AlN (wurtzite), Fe content 16.7% of cation sites, fully relaxed, single Al40Fe8N48 SQS, single domain / r2SCAN+rVV10 (remark: not checked against measurements; an electronic state is unsure) / second-order elastic constant C11 376 GPa / second-order elastic constant C12 143 GPa / second-order elastic constant C13 118 GPa / second-order elastic constant C33 356 GPa / second-order elastic constant C44 108 GPa
Hf0.5Zr0.5O2 in the polar orthorhombic phase (space group Pca2_1, No. 29) with uncompensated V_O on 1.56% of O sites, (111) film, in-plane biaxial strain +2%, a single quasi-random Hf16Zr16O63 configuration / DFT-PBEsol (remark: not checked against measurements) / a-axis length 5.288 angstrom / b lattice parameter 5.077 angstrom / unit-cell parameter c 5.081 angstrom
orthorhombic Si2N2O (space group Cmc2_1, no. 36), substitutional Ti impurity at the Si site, charge -1, spin 1/2, about C1 symmetry, nucleus: Si with 1 O at 1.64 Å and 3 N at 1.67 to 1.74 Å, 3.09 Å from the atom with the most spin / DFT-HSE06 / Voronoi atomic spin population ρ 0.009 electrons / atomic s spin population ρ_s (PAW sphere) 0.003 electrons / l = 1 component of the spin population in the atom's PAW sphere 0.004 electrons / integrated d spin density inside the atomic PAW sphere 0.001 electrons
gas-phase reaction W(CH3)6 → W(CH3)5 + CH3 / a collision-limit estimate on CCSD(T)//PBE0-D3(BJ) with Lindemann falloff (remark: not checked against measurements) / log10(k_max / s⁻¹) at 300 °C in 100 Pa N2, with k_max an upper bound on the rate constant 5.3
second intermediate in the aqueous cleavage of the Si-Ge bond of Si(GeH3)(OH)2-GeH3 (a cluster model of SiGe) by HF with HCl, 3 further explicit waters, etchant at 1 mol/L, its parts already together, associative path; at this point: with the bond broken and a new group on the center / ωB97M-V/SMD//B3LYP-D4 / IAO charge on the central Si atom 1.60 e / IAO charge on the leaving Ge -0.31 e / Si-F WBO (newly formed bond) 0.62
cubic TiN (space group Fm-3m, no. 225), I interstitial migration, at rest I takes a site of N and pushes that atom out, under 1 bar each of HI and H2, as if the solution stayed dilute and no compound formed / RPBE + harmonic transition-state theory on rescaled r2SCAN geometries and vibrations (remark: not checked against measurements; the small cell strains the interstitial, raising its energy; the small cell strains the saddle, raising its energy; a lower path may have been missed) / base-10 logarithm of the permeability in atoms per meter per second at 100 °C -223.2 / base-10 logarithm of the permeability in atoms per meter per second at 400 °C -116.1 / base-10 logarithm of the permeability in atoms per meter per second at 800 °C -66.4
rutile TiO2 supercell (8 formula units) containing 1 oxygen vacancy and 2 Al substituting for Ti, coherent (110) epitaxy on IrO2, most stable of the configurations tested, Cm, axes in the ideal rutile setting with a ≤ b / DFT-PBEsol (remark: the same calculation in PBEsol on the r2SCAN+rVV10 structure missed its lab check) / electronic dielectric constant along a 5.65 / ε_∞ along b 5.65 / high-frequency dielectric constant along c 6.04
Si substituting for Ti at the coincidence interface of C54 TiSi2(001) with Ti-terminated TiN(111), antisite density one per 1.38 nm², 7:19 coincidence cell, 4.2° rotation, TiN strained by -3.1% and -3.6%, cell setting with a shortest and c longest / DFT-PBEsol (remark: the same calculation in r2SCAN missed its lab check; an idealized interface, with no sites tried inside the TiN; the host has moments that may be an artifact; the interface was relaxed in a higher electronic state; the conductor would break within itself first) / ΔW_sep per antisite (Rice–Wang), antisite on the TiN fracture surface, negative if embrittling -0.10 eV